Within r2SCAN+SOC, Sc4CPb2 (space group I4/mmm) is found to have a V/N of 21.5 Å^3/atom.
CoPdSi (space group P6$_3$/mmc, hexagonal) was studied in SevenNet-l3i5 (machine-learned potential), where its elastic modulus C$_{44}$ equals 48.27 GPa, its polycrystalline Poisson's ratio ν (Hill average) equals 0.397, its polycrystalline longitudinal sound velocity equals 5.731 km/s, its transverse acoustic velocity v$_T$ in polycrystalline form equals 2.366 km/s and its θ$_D$ from elastic constants equals 344.0 K.